Simulation summary

When Ga4NP2As (Cm) is calculated with DFT (PBEsol), the formation enthalpy is -0.29 eV per atom.
We ran DFT (PBEsol) on a (10-11) film of ZrB2 (about 13 Å thick) and found that its work function Φ is 4.17 eV.
When TiCr2S6 (C2/m) is calculated with rVV10, the mean S–neighbor distance (3 nearest neighbors) is 2.394 Å.
We ran HSE06 hybrid DFT on YInSn (P3m1) (remark: doubtful: it includes the strain energy of another functional's geometry) and found that its formation enthalpy is -0.48 eV per atom.
When a (11-20)-oriented surface of BaVF6 (R-3m) (3.7-Å-thick slab) is calculated with MACE-MPA-0+D3(BJ) (machine-learned potential), the γ_surf is 0.38 J/m2.
When a (110)-oriented surface of Cs2TiF6 (Fm-3m) (12.7-Å-thick slab) is calculated with HISS+SOC, the VBM depth below vacuum is 10.56 eV.
When a (0001)-oriented surface of TaW2Mo2 (R-3m) (13.7-Å-thick slab) is calculated with DFT-LDA (remark: doubtful: it includes the strain energy of another functional's geometry), the γ_surf is 3.46 J/m2.
When a (110)-oriented surface of Zr3Pd5 (P4/mmm) (4.9-Å-thick slab) is calculated with r2SCAN meta-GGA, the average distance from each atom to its closest neighbor is 2.652 Å, the height difference between the highest and lowest nuclei in the film is 2.388 Å and the minimum distance between any two atoms is 2.622 Å.
When a (001)-oriented surface of La2Au (Pnma) (4.7-Å-thick slab) is calculated with DFT (PBEsol), the work function Φ is 2.67 eV.
We ran DFT (PBEsol) on Ag_In (11-fold site) in BaAu4In6 (P-6m2) (on 1 of 18 sublattice sites) (remark: doubtful) and found that its ΔE_sub is 0.11 eV.
We ran DFT (PBEsol) on neutral Al_Mo in MoCuAl2 (Cmmm) (32-atom simulation cell) and found that its electronic density of states near the Fermi level (within about 0.4 eV) is 0.391 states/eV per atom.
When Mo_Bi (site 2 of 2) in triclinic BiTaO4 (on 1 of 4 sublattice sites) is calculated with DFT (PBEsol), the net μ_spin per cell is 3 μB.
When neutral Cu_i in Mg3Zn4S5Se2 (R3m) (42-atom cell, chemical potentials of the pure elements) is calculated with r²SCAN+SOC (remark: doubtful: it includes the strain energy of another functional's geometry), the E_form is 3.13 eV.
We ran optB88-vdW on neutral Ru_Nb in NbRuGe (P-6m2) (36-atom cell, chemical potentials of the pure elements) (remark: doubtful: it includes the strain energy of another functional's geometry) and found that its E_form is 0.81 eV.
When a (010)-oriented surface of BaSi2 (C2/m) (6.3-Å-thick slab) is calculated with DFT (PBEsol), the electronic density of states near the Fermi level (within about 0.2 eV) is 0.236 states/eV per atom.
When Sb_Se in a sheet of CrSeBr (on 1 of 12 sublattice sites) is calculated with HISS (remark: doubtful), the E_vac − E_CBM is 5.40 eV.